{"formula": "Au2Cu4Sn3Bi3", "sg": "P3m1", "xc": "SOGGA", "density of states within about 0.4 eV of the Fermi level [states/eV per atom]": 0.417}